First-principles data

formula  space group  system  functional  valence band maximum below the vacuum level [eV]  expt.
strontium dioxide (100)  #71  slab thickness = 14.7 Å  optB88-vdW  3.45  -
O5TiW (010)  #8  slab thickness = 5.7 Å  r²SCAN  7.20  -
BaAu2GeTe4  I222  (010) surface, 11.9 Å film  GGA-PBEsol  4.92  -
gamma′-gallium(II) selenide  #166  sheet, thickness of 2 layers  TASK  5.65  GaSe (phase not stated): ionisation energy = 5.4 eV
stannite CuInS4Zn2 (100)  -  slab thickness = 8.1 Å  HSE  5.71  -
F6SrTe (100)  #12  slab thickness = 8.9 Å  HISS+SOC  8.88  -
K2Mg2O7Si2 (10-10)  #162  slab thickness = 13.2 Å  HSE  4.96  -
AsSY (010)  #62  slab thickness = 7.5 Å  LDA  5.02  -
AgS2Y (001)  #113  slab thickness = 4.1 Å  r²SCAN+SOC  6.20  -
vacancy-ordered double perovskite rubidium hexaiodopalladate(IV)  -  (111) slab, slab thickness = 12.8 Å  r²SCAN  5.72  -
Br5Ca4P (010)  #12  slab thickness = 6.2 Å  HSE  4.46  -
Mn2O8SnSr2 (110)  #12  slab thickness = 10.4 Å  r²SCAN  4.70  -